{"formula": "wurtzite-stannite Cu₂HgGeS₄", "xc": "GW (G0W0@r²SCAN)", "calculated band-gap energy [eV]": 1.01, "lab value": "band gap 1.6 eV (high-temperature orthorhombic)"}
{"formula": "SrYCuSe2S", "sg": "Cmcm", "xc": "GW (G0W0@r²SCAN)", "calculated band-gap energy [eV]": 2.35}
{"formula": "Ra₂MgPtO₆", "sg": "No. 225", "xc": "HSE06", "calculated band-gap energy [eV]": 0.51}
{"formula": "CuV₂Se₂S₂", "sg": "No. 216", "xc": "HSE06", "calculated band-gap energy [eV]": 0.00}
{"formula": "LiYb₂Cl₅", "sg": "No. 15", "xc": "GW (G0W0@r²SCAN)", "calculated band-gap energy [eV]": 3.90}
{"formula": "tetragonal scheelite bismuth orthovanadate", "case": "on the r2SCAN structure", "xc": "G0W0@PBE", "calculated band-gap energy [eV]": 3.33}
{"formula": "K₃SrEu₂O₆", "sg": "No. 12", "xc": "HSE06", "calculated band-gap energy [eV]": 0.23}
{"formula": "Ta₂Ru₃Sn", "sg": "No. 47", "xc": "HSE06", "calculated band-gap energy [eV]": 0.00}